We ran r²SCAN+rVV10 on initially bare wurtzite ZnO(10-10) with 0.7 O/nm² each replaced by 2 F (1.34 nm² cell) and found that its mean Bader charge per added fluorine atom bonded to 3 Zn is -0.79 e and its average F-Zn distance for added F with 3 bonded Zn neighbors is 2.042 Å.
When HBr-adsorbed rutile TiO2(110) (surface density 5.2 HBr nm⁻², no preadsorbed species) (1.15 nm² cell) is calculated with r²SCAN+rVV10 (remark: sensitive to the slab's thickness), the mean Bader charge per added hydrogen atom bonded to 1 O is 0.61 e and the average H-O distance for added H with 1 bonded O neighbors is 0.978 Å.
When a rearranged form of amorphous Al2O3 with OH, after replacing 5.4 OH per nm² by Cl (1.11 nm² cell) is calculated with r²SCAN+rVV10 (remark: a rebuilt layer, which a real surface needn't reach; one patch of a glass that a learned potential made), the mean Bader charge per added chlorine atom bonded to 1 Al is -0.83 e and the average Cl-Al distance for added Cl with 1 bonded Al neighbors is 2.119 Å.
When rearranged bare β-Si3N4(0001) after 3-for-1 replacement of nitrogen by fluorine (5.3 N replaced per nm²) (1.50 nm² cell) is calculated with r²SCAN+rVV10 (remark: a rebuilt layer, which a real surface needn't reach), the mean Bader charge per added fluorine atom bonded to 1 Si is -0.86 e and the average F-Si distance for added F with 1 bonded Si neighbors is 1.572 Å.
When Si(111):Cl, one Cl on each top Si atom, after substituting F for 2.6 Cl per nm² (1.15 nm² cell) is calculated with r²SCAN+rVV10, the mean Bader charge per added fluorine atom bonded to 1 Si is -0.87 e and the average F-Si distance for added F with 1 bonded Si neighbors is 1.604 Å.
We ran r²SCAN+rVV10 on monoclinic HfO2 (-111), hydroxylated to 2.3 terminal and 2.3 bridging OH per nm², with 6.1 HF adsorbed per nm² (1.31 nm² cell) (remark: a rebuilt layer, which a real surface needn't reach) and found that its mean Bader charge per added fluorine atom bonded to 1 Hf is -0.78 e and its average F-Hf distance for added F with 1 bonded Hf neighbors is 2.041 Å.
We ran r²SCAN+rVV10 on hydroxylated α-cristobalite SiO2(101) (4.9 single silanols/nm²) after adsorption of 4.9 HCl/nm² (1.63 nm² cell) and found that its mean Bader charge per added hydrogen atom bonded to 1 Cl is 0.38 e and its average H-Cl distance for added H with 1 bonded Cl neighbors is 1.344 Å.
When fluorinated ZrO2(-111) (monoclinic, rearranged, with F) + 3.0 adsorbed HF per nm² (1.33 nm² cell) is calculated with r²SCAN+rVV10 (remark: a rebuilt layer, which a real surface needn't reach), the mean Bader charge (added F bonded to 1 H and 1 Zr) is -0.74 e, the mean F-Zr bond length (added F bonded to 1 H and 1 Zr) is 2.263 Å and the mean F-H bond length (added F bonded to 1 H and 1 Zr) is 1.012 Å.
We ran r²SCAN+rVV10 on initially bare Cu(110), after adsorbing 22.3 H per nm² (0.72 nm² cell) and found that its mean Bader charge per added hydrogen atom bonded to 4 Cu is -0.25 e and its average H-Cu distance for added H with 4 bonded Cu neighbors is 1.756 Å.
We ran r²SCAN+rVV10 on I-covered Al(111) at a coverage of 7.3 I atoms/nm², starting from the clean surface (0.83 nm² cell) (remark: a rebuilt layer, which a real surface needn't reach) and found that its mean Bader charge per added iodine atom bonded to 1 Al is -0.73 e and its average I-Al distance for added I with 1 bonded Al neighbors is 2.489 Å.
When the surface formed by adsorbing H atoms on bare bixbyite In2O3(111) at an areal density of 2.3 nm⁻² (1.78 nm² cell) is calculated with r²SCAN+rVV10 (remark: electrons probably enter the slab's conduction band, so it's sensitive to the cell and method), the mean Bader charge per added hydrogen atom bonded to 1 O is 0.58 e and the average H-O distance for added H with 1 bonded O neighbors is 0.964 Å.
We ran r²SCAN+rVV10 on Si0.5Ge0.5(100), with OH on each dimer's Si and H on its Ge, on alternate sides of the row, after replacing 0.8 OH per nm² by Cl (1.23 nm² cell) (remark: one random arrangement of the alloy) and found that its mean Bader charge per added chlorine atom bonded to 1 Ge is -0.61 e and its average Cl-Ge distance for added Cl with 1 bonded Ge neighbors is 2.244 Å.